DFT results

- Al6GaP4As3 [R3m], neutral V_{As} center (site 2 of 3), 42-site supercell, all Δμ = 0 relative to the elemental phases: r²SCAN+D4 defect formation energy 4.48 eV
- MgZn7S5Se3 [P3m1], neutral Se vacancy (site 2 of 3), 48-atom cell, from the pure elements: r²SCAN+rVV10 defect formation energy 3.59 eV
- InCuNi2 [I-4m2], neutral V_{Ni} center (site 2 of 2), 32-site supercell, all Δμ = 0 relative to the elemental phases: SevenNet-0 (machine-learned potential) defect formation energy 0.49 eV
- Bi2Ca4Sb [I-42d], neutral Sb_{Bi} center, 28-site supercell, all Δμ = 0 relative to the elemental phases: GGA-PBEsol defect formation energy -0.30 eV
- ordered In0.625Al0.375N [Pm], neutral V_{In} center (site 2 of 4), 32-site supercell, all Δμ = 0 relative to the elemental phases: PET-OMat-S (machine-learned potential) defect formation energy 5.82 eV
- Ba5Sr4 [I4/mmm], neutral Sr vacancy, 27-atom cell, Ba-rich: r²SCAN+SOC (remark: doubtful: it includes the strain energy of another functional's geometry) defect formation energy 0.97 eV
- YRh2Zn3 [P6/mmm], neutral Rh vacancy, 36-atom cell, from the pure elements: DFT-LDA (remark: doubtful: it includes the strain energy of another functional's geometry) defect formation energy 1.65 eV
- LaFe3B4O12 [R32], neutral O vacancy (site 2 of 3), 40-atom cell, from the pure elements: r²SCAN (remark: not the ground state; doubtful) defect formation energy 4.45 eV
- Cs2RbFeF6 [Fm-3m], neutral Li interstitial, 30-atom cell, from the pure elements: r²SCAN (remark: doubtful) defect formation energy -1.09 eV
- TaNb2Mo2Si10 [Fmmm], neutral Ta-on-Nb antisite, 45-atom cell, from the pure elements: GGA-PBEsol defect formation energy 0.17 eV
- Y2Ni4AlSi3 [P-4m2], neutral Si vacancy (4-fold site), 30-atom cell, from the pure elements: r²SCAN defect formation energy 3.51 eV
- MnPt2Al4 [R-3m], neutral Mn-on-Al antisite (11-fold site), 28-atom cell, from the pure elements: MACE-MPA-0 (machine-learned potential) defect formation energy 1.19 eV
- Ba2Ag3ZnAl4 [P-4m2], neutral Ba interstitial, 30-atom cell, from the pure elements: HSE (remark: doubtful: it includes the strain energy of another functional's geometry) defect formation energy 2.18 eV
- Se [P212121], neutral V_{Se} center (site 1 of 4), 32-site supercell, all Δμ = 0 relative to the elemental phases: r²SCAN+D3(BJ) defect formation energy 0.18 eV
- InSc2YN4 [C2/m], neutral V_{N} center (next to 1 In, 3 Sc and 2 Y), 32-site supercell, all Δμ = 0 relative to the elemental phases: optPBE-vdW (remark: doubtful: it includes the strain energy of another functional's geometry) defect formation energy 3.08 eV
- BiPd6Zr [P4/mmm], neutral Pd_{Bi} center, 32-site supercell, all Δμ = 0 relative to the elemental phases: HSE (remark: doubtful: it includes the strain energy of another functional's geometry) defect formation energy 0.39 eV
- CuPd2Mg [P4/mmm], neutral V_{Pd} center, 32-site supercell, all Δμ = 0 relative to the elemental phases: HSE (remark: doubtful: it includes the strain energy of another functional's geometry) defect formation energy 1.72 eV
- Sc4H11F [Cm], neutral V_{Sc} center (next to 11 H), 32-site supercell, all Δμ = 0 relative to the elemental phases: MACE-MPA-0 (machine-learned potential) defect formation energy 4.60 eV
- Hg2Cd4Se5Te [Cm], neutral Te_{Se} center (site 5 of 5), 36-site supercell, all Δμ = 0 relative to the elemental phases: PET-OMAD-S (machine-learned potential) defect formation energy 0.37 eV
- AlZnCo2Ir2Ti2 [P-4m2], neutral Al_{Ti} center (site 1 of 2), 32-site supercell, all Δμ = 0 relative to the elemental phases: GGA-PBEsol defect formation energy 0.20 eV
- Hf2Zr2MoC5 [R3m], neutral Mo-on-Zr antisite (site 2 of 2), 30-atom cell, from the pure elements: r²SCAN+D3(BJ)-ATM defect formation energy 2.25 eV
- Al2MgBaSi [Imm2], neutral V_{Ba} center, 25-site supercell, all Δμ = 0 relative to the elemental phases: GGA-PBEsol defect formation energy 2.96 eV
- CuNi2Zr [I4/mmm], neutral V_{Zr} center, 32-site supercell, all Δμ = 0 relative to the elemental phases: GGA-PBEsol defect formation energy 3.57 eV
- Pb5SSe3Te [Cm], neutral V_{Se} center (site 1 of 3), 30-site supercell, all Δμ = 0 relative to the elemental phases: TM (remark: doubtful: it includes the strain energy of another functional's geometry) defect formation energy 2.39 eV